[HSE] alpha-Al2O3, interstitial Cu, charge +2, spin 1/2, about Ci symmetry, nucleus: Al with 6 O at 1.81 to 1.99 Å and 1 Cu at 2.25 Å, 2.25 Å from the atom with the most spin, mean of 2 alike: quadrupole coupling eQVzz/h of ²⁷Al = -1.68 MHz, field-gradient asymmetry η = 0.03, net spin on the atom (in its Voronoi cell) = -0.003 electrons, net s spin on the atom (in its PAW sphere) = -0.001 electrons, net p spin on the atom (in its PAW sphere) = -0.001 electrons, net d spin on the atom (in its PAW sphere) = -0.001 electrons
[DD-PBE0 on HSE06 geometries] AlN, C substituting for N paired with interstitial H, charge +1, spin 1/2, about Cs symmetry, nucleus: Al with 3 N at 1.84 to 1.85 Å and 1 C at 2.22 Å, 2.22 Å from the atom with the most spin: quadrupole coupling eQVzz/h of ²⁷Al = 21.5 MHz, net spin on the atom (in its Voronoi cell) = 0.053 electrons